First-principles data

Formula & Space group & System & Method & Result \\
\hline
BaCa3O4 & C2/m, #12 & ε_biax = -2.25% in the (010) plane & PET-OMat-S (machine-learned potential) & strain energy 8.959 meV atom⁻¹; average in-plane stress (tensile positive) -4.120 GPa \\
sphalerite zinc selenide & - & uniaxial strain ∥ [110]: +1.2% & Stillinger-Weber (force field) & strain energy 0.776 meV atom⁻¹; axial stress under uniaxial loading (tensile positive) 0.938 GPa \\
eta2-AlCu & - & ε_biax = +3% in the (001) plane & EAM (force field) & strain energy 17.87 meV atom⁻¹; average in-plane stress (tensile positive) 6.648 GPa \\
Al4N3P & Pm & +1% biaxial strain in the (001) plane & PBE & strain energy 2.177 meV atom⁻¹; average in-plane stress (tensile positive) 2.768 GPa \\